Computed values

- C diffusion along the coincidence interface of Mo(110) with bcc Ta(110), CSL-type match of 9:8 surface cells, in-plane rotation 19.5°, Ta strain 1.1% and 1.1%: DFT-PBEsol (remark: the same calculation in r2SCAN missed its lab check; an idealized interface; an atom of the conductor has entered the other material) energy of the substitutional C above the most stable state of C there 0.80 eV